Task: estimate the r2SCAN+rVV10 result for RbGeBr3 in Pna21.
Answer: formation energy per atom -1.2 eV/atom

Q: What does r2SCAN+U give for FeKO6Si2 in C2, No. 5?
A: The formation energy per atom is -2.6 eV/atom.

Q: What does r2SCAN+U give for F3MnNa in Cmcm, No. 63?
A: The formation energy per atom is -3.0 eV/atom.

Task: estimate the r2SCAN result for AlTiBO5 in P21.
Answer: formation energy per atom -3.0 eV/atom

Task: estimate the r2SCAN+rVV10 result for Bi2Ca3 in R-3c, No. 167.
Answer: formation energy per atom -1.0 eV/atom
Measurements on Bi2Ca3 (phase not stated) find a formation enthalpy of -126 kcal/mol (298 K).

Task: estimate the r2SCAN result for Ni3Ga4 in P4/mmm.
Answer: formation energy per atom -0.3 eV/atom

Q: What does PBE give for Cd2CoZr6 in P-62m, No. 189?
A: The formation energy per atom is -0.1 eV/atom.

Q: What does PBE give for FeH6K2Sr in Fm-3m, No. 225?
A: The formation energy per atom is -0.2 eV/atom.

Q: What does r2SCAN give for Al2MoTi4W in P4/mmm, No. 123?
A: The formation energy per atom is -0.3 eV/atom.

Q: What does r2SCAN give for Ba2CuO6Re in I4mm, No. 107?
A: The formation energy per atom is -2.3 eV/atom.

Task: estimate the HSE06+D3 result for BiLiS2 in I41/amd, No. 141.
Answer: formation energy per atom -0.9 eV/atom

Task: estimate the r2SCAN+U result for F6FeLi2Na in P-31c, No. 163.
Answer: formation energy per atom -2.9 eV/atom